Simulation summary

Hf3C2Sb (P63/mmc) by HSE06 → density of states within about 0.4 eV of the Fermi energy 0.261 states/eV per atom
In9SnBi2 intermetallic (P4/mmm), neutral antisite Sn on the In sublattice (site 3 of 4), 24 atoms per supercell, pure elements as reference by SevenNet-l3i5 (machine-learned potential) (remark: doubtful: it relaxed to a cell whose proportions differ from the given one's by over 8%) → defect formation energy 0.02 eV
NpNi2Si2 (neptunium nickel silicide) (I4/mmm), neutral interstitial C atom, 40 atoms per supercell, pure elements as reference by SevenNet-l3i5 (machine-learned potential) → defect formation energy 1.87 eV
Hf2Pd2Cu2InGa (P-4m2), neutral antisite Hf on the Cu sublattice, 32 atoms per supercell, pure elements as reference by PET-OMat-S (machine-learned potential) → defect formation energy 0.78 eV